formula & case & theory & remark & core-level Ti 2p binding-energy shift (relative to the same atom without the defect) [eV] & initial-state part of the Ti 2p shift (relative to the same atom without the defect) [eV] & final-state (screening) part of the Ti 2p shift (relative to the same atom without the defect) [eV] \\
\hline
amorphous Ta$_{2}$O$_{5}$ sandwiched between TiN(001) electrodes with 5.2 additional O atoms/nm² & Ti atom (bonded to 4 O at 1.82 to 2.06 Å and 1 N at 1.95 Å; bonded to the added O; 1.9 Å into the amorphous Ta2O5 from the electrode's outer plane) at interstitial O (1.8 Å into the amorphous Ta2O5 from the electrode's outer plane) in a stack & PBEsol ΔSCF on r2SCAN geometries & atoms' shifts narrowly missed their lab check; one small model of the interface; includes a wider rearrangement of the stack; atoms move off their sites; a final state screened by an electron from the metal, up to 1 eV under the poorly screened one & 0.38 & 0.14 & 0.24 \\
monoclinic-phase HfO$_{2}$(001) capacitor with Ti$_{3}$AlC(001) electrodes & Ti atom (bonded to 3 O at 2.17 to 2.39 Å, 2 Al at 2.59 to 3.01 Å and 1 Ti at 3.33 Å; 3.2 Å from the defect's centre; 1.0 Å outside the electrode's outer plane) at F on C's site (2.1 Å into the electrode from the electrode's outer plane) in a stack & PBEsol ΔSCF on r2SCAN geometries & atoms' shifts narrowly missed their lab check; one small model of the interface; includes a wider rearrangement of the stack; the stack's own moments are left out & 0.18 & 0.41 & -0.23 \\